First-principles data

| Formula | Space group | Case | Theory | Remark | Result |
|---|---|---|---|---|---|
| Cl-covered Si(110) | - | reaction GeH4(g) + Cl* → GeH3* + HCl(g) (exchange with a surface group; the two bonds swap partners) at a surface Si atom, 1.25 nm² cell | ωB97M-V//r2SCAN+rVV10 | not checked against measurements; includes a rearrangement after desorption; includes the strain of a crowded layer | energy needed to release the adsorbed product into the gas phase -2.31 eV |
| reaction InCl3(OH2)(g) + e⁻ → InCl2(OH2)⁻(g) + Cl(g) | - | - | B2GP-PLYP-D3(BJ)//ωB97X-D3(BJ) | not checked against measurements | thermochemical onset at 0 K 0.57 eV |
| α-cristobalite SiO2(101) with a single-silanol density of 4.9 nm⁻² | - | band of the rock of SiH2 bonded to I and O (mixed with the twist of SiH2 bonded to I and O; skeletal bend at SiH2 bonded to I and O; one mode per cell) at the reacting site after the step O-H* + SiH2I2 → O-SiH2I* + HI, 1.6 nm² cell | r2SCAN+rVV10 | such values missed their lab check in r2SCAN+rVV10; the product may have lower forms | harm. freq. 592 cm⁻¹; harmonic freq. (deuterated, H → D) 440 cm⁻¹ |
| AlNi | Pm-3m | [001]-oriented step edge on the (110) face, unreconstructed, one layer high, from the vicinal (430) surface with terraces 14.2 Å wide, lowest-energy edge termination in PBEsol at midway chemical potentials, whose least coordinated atom is Al with 8 neighbours, with 0.5 more Al atoms per period than the crystal and its terraces would have, for the Al atom with 8 neighbours within 2.98 Å | GGA-PBEsol | - | displacement u_⊥ from the bulk lattice site (normal to the vicinal plane, positive outwards) -0.04 Å; average relative bond-length change Δd/d_bulk -1.0 % |
| a-HfO2 with a surface OH coverage of 6.7 per nm² | - | reaction C6H6N* + H2 → aniline + H* at a full inhibitor layer of aniline (bound by aniline + OH* → C6H6N* + H2O; 4.2 per nm²), 1.19 nm² cell, gas at 10 Pa | transition-state theory on rev-vdW-DF2//r2SCAN+rVV10 | r2SCAN+rVV10 missed its lab check on layers' densities and losses; a lower path may exist; one patch of a glass that a learned potential made | Arrhenius activation energy E_a with the adsorbed state as initial state, T = 250 °C 0.97 eV; log10 k_fwd (k_fwd in s⁻¹, adsorbed reactant) at 250 °C 2.4; lg(k_rev/s⁻¹), T = 250 °C 12.9; log10 of the reaction probability at 250 °C -12.9 |
| gas-phase bond fission of RuH(PF3)3 yielding Ru(PF3)3 + H | - | - | B2GP-PLYP-D3(BJ)//ωB97X-D3(BJ) | not checked against measurements; a ground state's spin is unsure | bond cleavage energy at 0 K 2.59 eV |
| CoSi | P2_13 | substitutional Sb on the Co site | r²SCAN | - | relaxation volume V_rel calculated with a supercell of 216 lattice sites 16.1 Å³; nearest defect atom–Si distance 2.56 Å; distance of the Sb defect atom from the centre of its site 0.06 Å; net atomic charge of the Sb defect atom from Bader analysis 0.19 e |
| GaN(0001) with three NH2 and one NH3 per four surface Ga atoms (one adsorbate on each) | - | band of the antisymmetric deformation of NH3 bonded to Ga (mixed with the scissor of NH2 bonded to Ga; 6 modes per cell), 1.0 nm² cell | GGA-PBEsol | not checked against measurements; the slab has an unscreened polarization field | integrated IR absorption intensity per cell, polarised along the surface normal 2.8 km/mol |
| GaAs(110), with one OH on each top Ga and one H on each top As | - | etch step *AsH + HF(g) → F (on 1 Ga) + *AsH-H (HF splitting its H-F bond), 1.35 nm² cell | HSE06-D3(BJ)//r2SCAN+rVV10 | not checked against measurements; an adsorbed atom ends beneath the surface; other bonds change too; the surface is metastable, as it has a lower form | relative energy of the most energetically favourable product found for the same dissociation (separated reactants taken as zero, bonding possibly unlike that in the equation) 0.11 eV |
| AlN (0001) face with adsorbed fluorine (F/top-layer Al atomic ratio = 0.75) | - | Cl atom (in Cl3Si; bonded to Si; Cl-Si 2.04 Å) of reacted SiCl4 (split into Cl3Si (on F) and Cl (on Al)), coverage 1.00 per nm² | HSE06 ΔSCF on r2SCAN+rVV10 geometries | not checked against measurements; the slab has an unscreened polarization field; other products may be lower | ΔBE(Cl 2p3/2) vs. Cl bonded to Si in SiCl4(g) 0.39 eV |
| single Ag adatom at a close-packed step on Ag(100) | - | - | GGA-PBEsol | - | adsorption energy difference between the foot of the step and the terrace (step minus terrace, negative if the step is favored) -0.303 eV |
| Cl substituting for Si at the coincidence interface of tetragonal WSi2(110) with Ta-terminated WC-type TaN(0001) | - | one solute atom per 0.71 nm², matched at 4:9 surface cells, rotated by 0.2°, TaN strained by 3.1% and 2.3% | r²SCAN | this method missed its lab check; an idealized interface, with no sites tried inside the TaN; the host has moments that may be an artifact; the conductor would break within itself first | Rice-Wang change in work of separation per solute atom, solute on the WSi2 fracture surface (negative if embrittling) -3.89 eV; solute-induced change in the work of separation per unit area, with the solute left on the WSi2 fracture surface -0.88 J m-2 |
| reaction of adsorbed RhCl(PF3)2 with adsorbed Si to give adsorbed Rh(PF3)2 and adsorbed SiCl on Rh(111) pre-covered with 10.2 Si atoms per nm² | - | 1.57 nm² cell | harmonic transition-state theory on RPBE//rev-vdW-DF2 | an adsorbed state may be short-lived; it may split as it lands; the surface itself rearranges; the barrier may be too low, as DFT didn't follow the whole path; may be too fast, as any rise to the separated fragments isn't counted | log10(k_f/s⁻¹) at 200 °C, per site at unit coverages 7.0; log10(k_f/s⁻¹) at 300 °C, per site at unit coverages 8.0; log10(k_f/s⁻¹) at 400 °C, per site at unit coverages 8.7 |
| solid Hf(C6H10NO2)2(OtBu)2 (C6H10NO2 has SMILES CC([O-])=CC(=O)N(C)C) | - | molecular crystal, space group C2/c, 2 formula units per primitive cell, hypothetical packing copied from the Ti analogue | r2SCAN+rVV10//rev-vdW-DF2 | the same calculation in rev-vdW-DF2 missed its lab check on differences between like compounds | static sublimation energy without vibrational contributions 165.3 kJ mol⁻¹; ΔH_sub(298 K) estimated as ΔE_static − 2RT 160.3 kJ mol⁻¹ |
| the reaction HF* + O* → OH* + F* on Mo(321) | - | - | optB88-vdW//rev-vdW-DF2 | the same calculation in rev-vdW-DF2 missed its lab check | activation energy E_a (reference: reactants adsorbed separately) 0.00 eV |
| gas-phase dissociative ionization e⁻ + ZnEt2(NMe3) → ZnEt(NMe3)⁺ + C2H5 + 2 e⁻ | - | - | B2GP-PLYP-D3(BJ)//ωB97X-D3(BJ) | not checked against measurements | thermochemical onset at 0 K 7.40 eV |